{"formula": "ScMg4RbAs4", "sg": "P2/m", "case": "point defect Sc(i)⁰, relative to the pure elements, supercell of 30 atoms", "xc": "PBEsol", "formation enthalpy [eV]": 0.8}
{"formula": "ordered Zr0.5Ti0.5O2 (100) surface", "sg": "C2", "case": "film 9.7 angstroms in thickness", "xc": "PBEsol", "mean nearest-neighbour (NN) spacing [Å]": 1.886, "height difference between the highest and lowest nuclei in the film [Å]": 9.160, "shortest nearest-neighbor distance [Å]": 1.784}